- amorphous HfO2 with 6.7 OH per nm², reaction CF3C2H4SH → C3H4F3S* + H* (by S-H scission), 1.19 nm² cell, gas at 10 Pa: transition-state theory on HSE06-D3(BJ)//r²SCAN+rVV10 (remark: r2SCAN+rVV10 missed its lab check on sticking probabilities; one patch of a glass that a learned potential made; with estimated vibrations) log10 of the rate constant of the reaction from the adsorbed state in s⁻¹ (250 °C) 12.8
- β-Si3N4(0001) with 6.0 OH and 6.0 NH per nm², carrying the product of O-H* + Ru(tmm)(CO)3 → O-Ru(CO)3(tmm·H)*, reaction Ru(CO)3(tmm·H)* + H2 → RuH(CO)3(tmm·H)* + H* (with that H on an atom that held the fragment), 1.50 nm² cell, gas at 10 Pa: transition-state theory on HSE06-D3(BJ)//r²SCAN+rVV10 (remark: not checked against measurements; the slab has a lower form; with estimated vibrations) log10 of the rate constant of the reaction from the adsorbed state in s⁻¹ (250 °C) 6.7
- methylated amorphous SiO2 (a model of SiOCH), with 2.8 Si-CH3 and 1.4 OH per nm², reaction O-H* + Ru(tmm)(CO)3 → O-Ru(CO)3(tmm·H)* (Ru(tmm)(CO)3 = tricarbonyl(trimethylenemethane)ruthenium) at a full inhibitor layer of acetic acid (bound by AcOH + OH* → C2H3O2* + H2O; 0.7 per nm²), 1.45 nm² cell, gas at 10 Pa: transition-state theory on HSE06-D3(BJ)//r²SCAN+rVV10 (remark: not checked against measurements; one patch of a glass that a learned potential made; the slab may have a lower form; with estimated vibrations) log10 of the rate constant of the reaction from the adsorbed state in s⁻¹ (250 °C) -12.8
- W (110), bare, reaction HfCp(NMe2)3 → Hf(C5H5)(NMe2)2* + NMe2* (HfCp(NMe2)3 = (cyclopentadienyl)tris(dimethylamido)hafnium) at a full inhibitor layer of acetic acid (bound by AcOH → C2H3O2* + ½ H2; 7.4 per nm²), surface cell area 1.48 nm², p = 10 Pa: transition-state theory on optB88-vdW//r²SCAN+rVV10 (remark: not checked against measurements; from a constrained structure, not a true saddle; the inhibitors move aside, over an unknown barrier; with estimated vibrations) log10 of the rate constant of the reaction from the adsorbed state in s⁻¹ (250 °C) -67.8